Simulation summary

LDA run on In₃Ga₃P₅As [Pm, no. 6], Sn_Ga (site 1 of 3), 1/6 substitution (remark: doubtful: it includes the strain energy of another functional's geometry) finished: substitution energy = 1.13 eV
r2SCAN run on CuAl2-type AgIn₂, Cd_Ag, 1/8 substitution (remark: doubtful: the k-mesh, or the interpolation on it, may be too coarse) finished: lattice constant a = 6.973 Å, lattice constant c = 5.607 Å
r2SCAN+rVV10 run on InNiSb [F-43m, no. 216], neutral Vac_In, cell size N_atoms = 24 (remark: doubtful) finished: density of states within about 0.4 eV of the Fermi level = 0.385 states/eV per atom
HSE06 run on ordered Sr₀.₈Ca₀.₂S(100) surface [I4/mmm, no. 139], film thickness 8.4 Å finished: ionization potential = 4.82 eV
r2SCAN run on cabriite (Pd₂CuSn), neutral Hᵢ, cell size N_atoms = 32 finished: density of states within about 0.4 eV of the Fermi level = 0.428 states/eV per atom
r2SCAN run on Mg4LaGa3 [P4/mmm], neutral Ga-on-Mg antisite, 32-atom cell finished: density of states within about 0.4 eV of the Fermi level = 0.304 states/eV per atom
rVV10 run on ZrVSnSe6 [Cm], sheet, 2 layers finished: magnetic moment = 0.11 μB/atom
PBEsol run on Rb2KAs [P63/mmc], P substituting for As, 1 in 8 finished: substitution energy = 0.41 eV